Calculations on AlGa₃AsSb₂P [Pm, No. 6] with PET-OMAD-S (machine-learned potential) yield a lowest zone-center optical phonon frequency (negative if imaginary) of 51.03 cm⁻¹.
With r2SCAN+rVV10, we obtain for Hg₃Pb₄S₆Se [R3m, No. 160] (at 1 GPa) a mean atomic volume of 30.1 Å³ per atom.